Crystal & System & Functional & Remark & Result \\
\hline
O vacancy near the HfO$_2$/Ga-terminated GaAs(001) interface & 3.5 Å into the amorphous HfO2 from interface 2, the lower cation-terminated (001) face of GaAs against HfO2, at a site bonded to 2 Hf & HSE06 & one site in one model; one charge is only metastable; this method missed its lab check & energy of the +1/0 transition level relative to the valence-band edge of GaAs 2.03 eV; trap depth below the GaAs conduction band edge, +1/0 transition -0.78 eV; (+1/0) charge transition level above the VBM of amorphous HfO$_2$ 4.20 eV; depth of the (+1/0) defect level below the conduction band edge of amorphous HfO$_2$ 1.35 eV \\
As vacancy near the Al$_2$O$_3$/Ga-terminated GaAs(001) interface & 1.7 Å into the GaAs from interface 1, the upper cation-terminated (001) face of GaAs against Al2O3, at a site bonded to 4 Ga & r²SCAN & one site in one model; a metastable level in HSE06; the defect moves or rebonds away from this site; the same calculation in HSE06 missed its lab check & energy of the -2/-3 transition level relative to the valence-band edge of GaAs 0.49 eV \\
an As vacancy near the interface of pseudomorphic Al0.25Ga0.75As on GaAs(001) & 7.8 Å into the Al0.25Ga0.75As from interface 2, at a site bonded to 1 Al + 3 Ga & HSE06 & one site in one model; a metastable level; this method missed its lab check & energy of the +3/+2 transition level relative to the valence-band edge of GaAs 0.02 eV; trap depth below the GaAs conduction band edge, +3/+2 transition 1.23 eV; energy of the +3/+2 transition level relative to the valence-band edge of Al$_{0.25}$Ga$_{0.75}$As 0.16 eV; trap depth below the Al$_{0.25}$Ga$_{0.75}$As conduction band edge, +3/+2 transition 1.41 eV; energy of the +1/0 transition level relative to the valence-band edge of GaAs 0.67 eV; trap depth below the GaAs conduction band edge, +1/0 transition 0.58 eV \\
a P vacancy near the interface of pseudomorphic In0.5Ga0.5P on GaAs(001) & 0.7 Å into the In0.5Ga0.5P from interface 1, at a site bonded to 3 Ga + 1 In & HSE06 & one site in one model; one charge is only metastable; not converged with the cell's size; this method missed its lab check & energy of the -1/-2 transition level relative to the valence-band edge of GaAs 1.29 eV; trap depth below the GaAs conduction band edge, -1/-2 transition -0.04 eV; energy of the -1/-2 transition level relative to the valence-band edge of In$_{0.5}$Ga$_{0.5}$P 1.64 eV; trap depth below the In$_{0.5}$Ga$_{0.5}$P conduction band edge, -1/-2 transition 0.11 eV \\